1. In4As3P (P-43m, cubic): r²SCAN+rVV10 and r²SCAN electron polaron mass 0.029 m_e
2. double perovskite Ca2LuNbO6: DFT (r2SCAN) electron polaron mass 2.4 m_e
3. K3MoO(SH)S3 (Pmn21): r²SCAN+rVV10 and r²SCAN electron polaron mass 9.2 m_e
4. Sr5As3H (P63/mcm, hexagonal): r²SCAN+rVV10 and r²SCAN electron polaron mass 1.3 m_e
5. Tl3NbS4 (I-43m): r²SCAN+rVV10 and r²SCAN electron polaron mass 2.6 m_e
6. BiAlBr6 (P-1): r²SCAN+rVV10 and r²SCAN electron polaron mass 2.6 m_e
7. Ca3Ti2O7 (Imm2, orthorhombic): DFT (r2SCAN) electron polaron mass 2.7 m_e, hole polaron mass 4.2 m_e
8. Na2TiO3 (C2/c): DFT (r2SCAN) electron polaron mass 11 m_e, hole polaron mass 9.9 m_e
9. NdScO3 (Pnma): DFT (r2SCAN) electron polaron mass 4.9 m_e
10. Mg3AsP (P21/m): r²SCAN+rVV10 and r²SCAN electron polaron mass 0.54 m_e
11. TeSe3O9 (Cc, monoclinic): DFT (r2SCAN) electron polaron mass 12 m_e
12. Al2SeO6 (Pnnm, orthorhombic): DFT (r2SCAN) electron polaron mass 1.2 m_e
13. La2MgTiO6 (P21/c, monoclinic): DFT (r2SCAN) electron polaron mass 8.4 m_e
14. V2O5 (Fdd2, orthorhombic): DFT (r2SCAN) electron polaron mass 5.9 m_e
15. Ca2Nb2O7 (P21): DFT (r2SCAN) electron polaron mass 6.4 m_e, hole Frohlich coupling 6.71
16. 3R beta-CuSCN (R3m, rhombohedral): DFT (r2SCAN) electron polaron mass 2.1 m_e, hole polaron mass 1.0 m_e
17. LaCoSeO6 (P312): r²SCAN+U electron polaron mass 3.2 m_e, hole polaron mass 12 m_e
18. LaPS4 (I41/acd): r²SCAN+rVV10 and r²SCAN electron polaron mass 5.5 m_e
19. Lu3TaO7 (C2221): DFT (r2SCAN) electron polaron mass 4.4 m_e
20. SrTeSe2 (Pmn21, orthorhombic): r²SCAN+rVV10 and r²SCAN electron polaron mass 0.61 m_e
21. CaAgBiS3 (P21/m, monoclinic): DFT (r2SCAN) electron polaron mass 0.62 m_e
22. BaBiCuSe3 (P21/m, monoclinic): r²SCAN+rVV10 and r²SCAN electron polaron mass 0.46 m_e
23. Nb12WO33 (C2, monoclinic): DFT (r2SCAN) electron polaron mass 1.8 m_e
24. CuMgVO4 (Cmcm, orthorhombic): DFT (r2SCAN) electron polaron mass 26 m_e